compound  symmetry  case  functional  remark  result
WNiP2  P63/mmc  electrons  r²SCAN+SOC  The undoped crystal's own electrons and holes change the coefficient by 10 μV/K or more up to 10²¹ per cm³ at 300 K, up to 10²¹ at 600 K and up to 10²¹ at 900 K, and the second set's often at heavier doping and lower temperature too. Those values hang on the overlap, and on giving electrons and holes the same relaxation time. r2SCAN can close a real gap. HSE06 gives these bands no gap  Seebeck coefficient (1e+18 cm⁻³ doping, 900 K) -7 μV/K
Cu2CdSiTe2Se2  Fmm2  nickel atom occupying a copper lattice site (NiCu)  DD-RSH-CAM  -  charge-state transition level (+/0) referenced to the VBM 1.16 eV; charge-state transition level (+/0) under the CBM 0.30 eV
TaGe2 contact on InGaAs2(110)  -  -  r²SCAN with HSE06 band edges  this method failed a lab check: a barrier's change between two contacts on one III–V crystal; this method failed a lab check: a barrier's change between two nitrides or other such compounds on Si or Ge  n-SBH -0.04 eV; p-SBH 0.56 eV
CuCl(100) [F-43m] with a Bi2SiO5(100) [Cmc21] overlayer  -  -  r²SCAN+rVV10 with HSE06 band edges  this method missed its lab check  ΔEc (Bi2SiO5 relative to CuCl) -1.46 eV
Ti5TaIr2  P-4m2  193Ir Mössbauer spectrum  r2SCAN  -  electric quadrupole splitting at the iridium nucleus -0.70 mm/s; electric field gradient Vzz at Ir -4.52 ×10²¹ V/m²; (Vxx − Vyy)/Vzz at the Ir site 0.25
ScTi2O5  Cc  -  r²SCAN+U  -  rms atomic displacement of scandium per Cartesian direction at 0 K 0.041 Å; rms atomic displacement of titanium per Cartesian direction at 0 K 0.039 Å; rms atomic displacement of oxygen per Cartesian direction at 0 K 0.054 Å
Tl2AgHg2Br8  C2/m  -  r²SCAN+rVV10  -  magnitude of the Hg quadrupole coupling constant 460 MHz; highest ν_NQR(Hg) 231 MHz
LaAg2IrO6  P21/c  193Ir nuclear gamma resonance (NGR) spectrum  r2SCAN  -  electric quadrupole splitting at the iridium nucleus 0.90 mm/s; electric field gradient Vzz at Ir 5.10 ×10²¹ V/m²; (Vxx − Vyy)/Vzz at the Ir site 0.95
TiNb4Mn5  P4/mmm  -  r2SCAN  -  distance to the convex hull 56 meV atom⁻¹
In(001)–Bi2Se3 monolayer interface  -  -  r²SCAN+rVV10 with HSE06 band edges  this method failed a lab check: a barrier's change between two contacts, against spectra  n-SBH -0.966 eV; p-SBH 1.738 eV
LaYZn2As2O2  P4mm  N on O's site, in the growth that favours it most  r²SCAN with HSE06 band edges  -  charge-state -1 formation energy (EF at the VB maximum) 1.37 eV
Ge3As2Te6  R3m  electron transport  r²SCAN+SOC  The undoped crystal's own electrons and holes change the coefficient by 10 μV/K or more up to 10²⁰ per cm³ at 300 K, up to 10²⁰ at 600 K and up to 10²¹ at 900 K, and the second set's often at heavier doping and lower temperature too. Those values, of which some even have their sign reversed, hang on the overlap, and on giving electrons and holes the same relaxation time. r2SCAN can close a real gap. HSE06 gives these bands no gap  Seebeck coefficient (1e+20 cm⁻³ doping, 900 K) 8 μV/K; Seebeck coefficient (1e+21 cm⁻³ doping, 900 K) -61 μV/K
Sc2Mg2Fe  I4/mmm  -  r²SCAN+SOC  -  orbital moment μL of Fe for spins parallel to the c axis 0.053 μ_B; mL(Fe) with spins along the a direction 0.056 μ_B
K2Ni(CO3)2·4H2O  P21/c  at T = 300 K  r²SCAN+U+rVV10  -  lattice component of thermal conductivity (κl) 1.5 W/m-K; isotope-pure lattice thermal conductivity (LTC) 1.5 W/m-K; lattice thermal conductivity κL for 100 nm grains 1.4 W/m-K; thermal diffusivity due to phonons 0.69 mm²/s; heat-capacity-weighted anharmonic linewidth (% of frequency) 3.8
LaYIr4Si4  P4/mmm  -  r2SCAN  -  electric field gradient Vzz at Ir -5.27 ×10²¹ V/m²; (Vxx − Vyy)/Vzz at the Ir site 0.05; magnitude of the Ir quadrupole coupling constant 104 MHz; highest ν_NQR(Ir) 52.0 MHz
rhombohedral BaCeO3  -  electron transport  HSE06+SOC  The electrons are so heavy that they may hop rather than move in bands, which the calculation assumes  Seebeck coefficient (1e+18 cm⁻³ doping, 300 K) -771 μV/K; Seebeck coefficient (1e+19 cm⁻³ doping, 300 K) -573 μV/K; Seebeck coefficient (1e+20 cm⁻³ doping, 300 K) -376 μV/K; Seebeck coefficient (1e+21 cm⁻³ doping, 300 K) -188 μV/K
ZnSnP14  Pnma  -  r²SCAN+SOC  The undoped crystal's own electrons and holes change the coefficient by 10 μV/K or more up to 10¹⁸ per cm³ at 900 K, and the second set's often at heavier doping and lower temperature too. Those values hang on the gap, and on giving electrons and holes the same relaxation time. r2SCAN usually makes a gap too narrow. In the DFT code and without spin-orbit coupling, HSE06 gives these bands a gap of 1.88 eV  intrinsic conductivity per unit relaxation time (σ/τ) at T = 600 K 1.1e-05 ×10¹⁸ per Ω m s
YMg(110) [Pm-3m]/HgPo(110) [Fm-3m] interface  -  -  r²SCAN+rVV10  the work of separation and contact potential missed their lab checks  work function of YMg minus that of HgPo -0.66 eV
melt-quenched amorphous Ge–Sb–Se (19 at.% Ge, 50 at.% Sb and 31 at.% Se)  -  -  r²SCAN with HSE06's shift  a learned potential made the glass; this method failed a lab check: Tauc gap, between like materials  theoretical band gap energy by the Tauc method 0.323 eV
Ni3Cu  R-3m  -  r²SCAN+SOC  -  magneto-crystalline anisotropy energy density K_MCA 0.57 MJ/m³; μ₀H_K 3.6 T
In0.5Al0.3125Ga0.1875P/GaAs on GaAs(110)  -  -  HSE06+SOC  -  ΔEc (GaAs relative to In0.5Al0.3125Ga0.1875P) -0.300 eV
Al-terminated Ti3AlC2(0001) covered by Ti(0001)  -  -  r²SCAN+rVV10  this method failed its lab check  wetting angle 51 degrees
Cu3VTeS3  R3m  -  HSE06+SOC  -  Seebeck coefficient along a at zero doping and T = 900 K 664 μV/K; Sc (undoped, 900 K) 587 μV/K
CsAuP  Cmce  -  r²SCAN+rVV10  -  electric field gradient Vzz at Au -71.1 ×10²¹ V/m²; (Vxx − Vyy)/Vzz at the Au site 0.26